Simulation summary

harmonic transition-state theory on RPBE//rev-vdW-DF2 gives the reaction Zn(C₂H₅)₂* → Zn(C₂H₅)* + C₂H₅* on Mo(110) precovered with 2.3 (Cp) per nm² (supercell area of 1.75 nm²) (remark: no saddle was found on the path; may be too fast, as any rise to the separated fragments isn't counted) a log10 of the reaction probability per collision from the gas (300 °C, if the layer doesn't block it) of -7.7.
harmonic transition-state theory on RPBE//rev-vdW-DF2 predicts that the reaction Ru(C6H6)(tmm)* → Ru(C6H6)* + tmm* on Ru(0001) precovered with 3.1 tmm per nm² (1.59 nm² cell, tmm: trimethylenemethane) (remark: only an estimate, as no saddle converged; may be too fast, as any rise to the separated fragments isn't counted) has a log10 of the reaction probability per collision from the gas (300 °C, if the layer doesn't block it) of -70.9.
harmonic transition-state theory on optB88-vdW//rev-vdW-DF2 gives the surface reaction Rh(CH₂CHCH₂)₃_ads → Rh(CH₂CHCH₂)₂_ads + CH₂CHCH₂_ads on Rh(111) with an I precoverage of 3.8 × 10¹⁴ atoms/cm² (supercell area of 1.57 nm²) (remark: the same calculation in rev-vdW-DF2 missed its lab check on clean surfaces' barriers; any barrier to entering the layer is left out; only an estimate, as no saddle converged) a log10 of the reaction probability per collision from the gas (300 °C, if the layer doesn't block it) of 0.0.
harmonic transition-state theory on r2SCAN+rVV10//rev-vdW-DF2 predicts that the reaction CH3CH2I* → C2H5* + I* on Ir(111) precovered with 1.9 hfac per nm² (1.61 nm² cell, hfac: hexafluoroacetylacetonate) (remark: the same calculation in rev-vdW-DF2 missed its lab check on clean surfaces' barriers; any barrier to entering the layer is left out; further bonds break past the saddle) has a log10 of the reaction probability per collision from the gas (300 °C, if the layer doesn't block it) of 0.0.